Simulation summary

bare Ni(111), ordered monolayer of the thiol C11H25NS (R-SH → RS* + ½ H2, R = 11-aminoundecyl), 3.85 molecules per nm², 1 per cell
functional: optB88-vdW on rev-vdW-DF2 geometries
remark: this kind of calculation missed its lab check; such changes were mostly too negative; noisy by about 0.05 eV
WF shift vs. uncoated substrate: -2.37 eV

clean (110) facet of RuO2, ordered monolayer of the carboxylic acid C9H18O2 (R-COOH → RCOO* + H*, R = octyl, H* on a surface anion), coverage 5.1 molecules nm⁻², 2 per surface cell
functional: rev-vdW-DF2
remark: this kind of calculation missed its lab check; r2SCAN+rVV10's magnetism here may be an artefact; such changes were mostly too negative; not every molecule is bonded to the surface; protons moved, so the layer isn't quite the equation's product; without spin, though the layer may be magnetic
WF shift vs. uncoated substrate: -1.30 eV

bare wurtzite ZnO(10-10), ordered monolayer of the phosphonic acid C12H11O3P (R-PO(OH)2 → RPO3H* + H*, R = biphenyl-4-yl, H* on a surface anion), 2.98 molecules per nm², 1 per cell
functional: BEEF-vdW on rev-vdW-DF2 geometries
remark: this kind of calculation missed its lab check; such changes were mostly too negative
Φ_coated − Φ_uncoated (step in E_vac at zero band bending): -0.46 eV

bare Re(0001), ordered monolayer of the phosphonic acid C4H11O3P (R-PO(OH)2 → RPO3H* + ½ H2, R = butyl), 4.36 molecules per nm², 2 per cell
functional: optB88-vdW on rev-vdW-DF2 geometries
remark: this kind of calculation missed its lab check; such changes were mostly too negative; noisy by about 0.05 eV
WF shift vs. uncoated substrate: -2.56 eV

pristine Al(111), ordered monolayer of the phosphonic acid C8H19O3P (R-PO(OH)2 → RPO3H* + ½ H2, R = octyl), coverage 4.84 molecules nm⁻², 1 per surface cell
functional: BEEF-vdW on rev-vdW-DF2 geometries
remark: this kind of calculation missed its lab check; such changes were mostly too negative; a thicker slab binds a little more weakly
WF shift vs. uncoated substrate: -2.02 eV

pristine Mo(110), ordered monolayer of the phosphonic acid C6H2F5O3P (R-PO(OH)2 → RPO3H* + ½ H2, R = pentafluorophenyl), coverage 3.58 molecules nm⁻², 2 per surface cell
functional: optB88-vdW on rev-vdW-DF2 geometries
remark: this kind of calculation missed its lab check; such changes were mostly too negative; noisy by about 0.05 eV
WF shift vs. uncoated substrate: -0.76 eV

bare tetragonal SrTiO3(001), TiO2-ended, ordered monolayer of the phosphonic acid C4H11O3P (R-PO(OH)2 → RPO3H* + H*, R = butyl, H* on a surface anion), coverage 2.2 molecules nm⁻², 2 per surface cell
functional: optB88-vdW on rev-vdW-DF2 geometries
remark: this kind of calculation missed its lab check; such changes were mostly too negative
Φ_coated − Φ_uncoated (step in E_vac at zero band bending): -0.66 eV

bare GaN(10-10), ordered monolayer of the phosphonic acid C4H11O3P (R-PO(OH)2 → RPO3H* + H*, R = butyl, H* on a surface anion), 4.06 molecules per nm², 2 per cell
functional: optB88-vdW on rev-vdW-DF2 geometries
remark: this kind of calculation missed its lab check; such changes were mostly too negative; protons moved, so the layer isn't quite the equation's product
Φ_coated − Φ_uncoated (step in E_vac at zero band bending): 0.43 eV